Q: What does r2SCAN give for Mo substitution for Al at the coincidence-lattice interface between RuAl(110) and O-terminated α-quartz SiO₂(0001) (solute on an Al site 0.6 Å from the interface, one per 1.26 nm², 10:6 cell match, 0° rotation, SiO₂ strain 1.1% and -1%) (remark: not checked against measurements; an idealized interface, with no sites tried inside the SiO2; the partner has distorted; may not be fully relaxed; the host has moments that may be an artifact; the interface was relaxed in a higher electronic state)?
A: The segregation energy from a substitutional site in bulk RuAl (negative if bound) is 1.05 eV.

Q: What does r2SCAN give for Ti substituting for Al at the coincidence interface of RuAl(110) with Si-terminated 3C-SiC(111) (substituting on the most open Al site, one solute atom per 1.64 nm², matched at 13:20 surface cells, rotated by 16.1°, SiC strained by 0.8% and -1.3%) (remark: not checked against measurements; an idealized interface, with no sites tried inside the SiC; the host has moments that may be an artifact)?
A: The segregation energy from a substitutional site in bulk RuAl (negative if bound) is 0.23 eV.